Formula, Symmetry, Case, Method, Remark, Result, expt.
Cs2InAlF6, Fm-3m, -, r2SCAN, -, ε_inf 2.62; frequency of the lowest Γ-point optical mode 68 cm⁻¹; highest Γ-point phonon frequency including LO–TO splitting 609 cm⁻¹, -
Li2MgSiS4, Pmn21, -, r2SCAN's bands fitted to HSE06's (with spin-orbit coupling), -, HSE06+SOC band gap of the bands used 4.49 eV, -
Cs2GeF6, Fm-3m, -, "r2SCAN, of the electrons alone, at long wavelengths", -, optical refractive index 1.420; birefringence δ 0.000, -
ScNi2Al, Fm-3m, -, r2SCAN, -, E_f -0.62 eV per atom, -
rubidium hexafluorosilicate, P-3m1, -, PBEsol, -, ε_inf 2.08; frequency of the lowest Γ-point optical mode 63 cm⁻¹; highest Γ-point phonon frequency including LO–TO splitting 775 cm⁻¹, -
zirconium thallium carbide MAX phase, -, -, r2SCAN, -, crystal density 8.93 g/cm3; E_compound − E_competing phases -63 meV per atom; crystal binding energy relative to isolated atoms 6.02 eV per atom; density of states at the Fermi energy 0.28 per eV per atom, "density = 9.17 g/cm³ (M2AX (211 MAX phase), theoretical density from lattice parameters)"
LiSiB, F-43m, -, r2SCAN, -, total magnetic moment per atom 0.00 Bohr magnetons per atom, -
antiperovskite Sc3InN, Pm-3m, -, PBEsol, -, electrical resistivity at 300 K 19.5 μΩ cm, -
cubic perovskite rubidium lead bromide, -, -, HSE06, -, calculated Eg 2.12 eV, -
AgZn3, P63/mmc, -, r2SCAN, -, mean atomic volume 14.8 Å^3/atom, -
Hf2CN, R-3m, -, PBEsol, -, temperature coefficient of the phonon-limited resistivity at 300 K 0.46 % per K, -
Ba2BiBr, R-3m, "gap: own, wavelength: 2000, thickness: 500", "r2SCAN+rVV10 with independent particles and r2SCAN+rVV10's gap, where absorption reaches 1 per μm", "by direct transitions alone, 0.13 eV above the indirect gap", E(α = 1 μm⁻¹) 1.12 eV, -
bismuth scandate, R3c, -, r2SCAN, -, calculated Eg 3.60 eV, -
LaAgCdP2, P3m1, -, "r2SCAN, of the electrons alone, at long wavelengths", -, optical refractive index 3.640; birefringence δ 0.043, -
double perovskite LiLa2NbO6, -, -, "an optimally tuned hybrid (PBE-based, with a spin-orbit correction)", -, calculated smallest vertical gap minus fundamental gap at the optimally tuned hybrid level 0.06 eV, -
KTlSe2, R-3m, -, r2SCAN, -, E_f -0.71 eV per atom, -
PtHg, P4/mmm, -, r2SCAN, -, crystal density 18.67 g/cm3; E_compound − E_competing phases 84 meV per atom; crystal binding energy relative to isolated atoms 3.08 eV per atom; density of states at the Fermi energy 0.24 per eV per atom, -
NaNiH3, Pm-3m, -, r2SCAN, -, crystal density 3.62 g/cm3; E_compound − E_competing phases -11 meV per atom; crystal binding energy relative to isolated atoms 2.78 eV per atom, -
Tl2HgSiSe4, I-42m, -, r2SCAN+rVV10, -, min. optical phonon freq. 25 cm⁻¹; highest Γ-point phonon frequency including LO–TO splitting 415 cm⁻¹; Tl vibrational wavenumber (in phase with its own images) 46 cm⁻¹, -
CaBeSi, P-6m2, -, linear response in PBEsol, -, electron-phonon coupling parameter λel-ph 0.38, -
cubic double perovskite strontium aluminum niobate, -, -, r2SCAN, -, crystal density 5.50 g/cm3; E_compound − E_competing phases -47 meV per atom; crystal binding energy relative to isolated atoms 6.35 eV per atom, -
SmPt2Si2(112) surface, P4/nmm, -, r2SCAN, -, surface formation energy 1.34 J m-2, -
elpasolite Cs2KAlF6, -, "gap: HSE06, wavelength: 193, thickness: 500", "an independent-particle absorption spectrum (r2SCAN, shifted to HSE06's gap)", -, V-number 100.2, -
CaPtSi(201) surface, P213, -, r2SCAN, -, vacuum work function 3.84 eV, -
K4ZnP2, R-3m, -, r2SCAN+rVV10, -, crystal density 2.01 g/cm3; E_compound − E_competing phases -60 meV per atom; crystal binding energy relative to isolated atoms 2.30 eV per atom, -
Cs2AgAlF6, Fm-3m, -, r2SCAN, -, mean atomic volume 16.4 Å^3/atom, -
ZrAs, Fm-3m, -, "PET-OMat, quasi-harmonic to first order (on a structure that the potential relaxed and DFT didn't)", -, "αL (directional avg., 300 K, ML potential) 14.0 ×10⁻⁶ K⁻¹; average linear CTE (300–1000 K, MLIP) 14.4 ×10⁻⁶ K⁻¹; thermodynamic Grüneisen parameter at 300 K computed with a machine-learned interatomic potential 2.59; linear thermal expansion coefficient along the a axis at 300 K from a machine-learning potential 14.0 ×10⁻⁶ K⁻¹; linear thermal expansion coefficient along the b axis at 300 K from a machine-learned potential 14.0 ×10⁻⁶ K⁻¹; linear thermal expansion coefficient αc at 300 K calculated with a machine learning interatomic potential 14.0 ×10⁻⁶ K⁻¹", -
KLiTe, P4/nmm, -, r2SCAN, -, E_f -1.27 eV per atom, -
FeBi2, I4/mcm, -, r2SCAN, -, total magnetic moment per atom 0.00 Bohr magnetons per atom, -
ScOI, P4/nmm, -, r2SCAN+D4, -, electron density-of-states effective mass 5.62 m₀; smallest vertical gap to the next band up among states near the conduction band edge 0.00 eV; electron effective mass in the lightest direction 1.95 m₀; maximum directional electron effective mass 2.90 m₀; CB to CB+1 separation ΔE at the CBM k-point 0.11 eV; DOS effective mass md* for holes 3.82 m₀, -
half-Heusler LiMgSb, -, -, r2SCAN, -, E_f -0.70 eV per atom, -
KInSe2, R-3m, -, r2SCAN, -, total magnetic moment per atom 0.00 Bohr magnetons per atom, -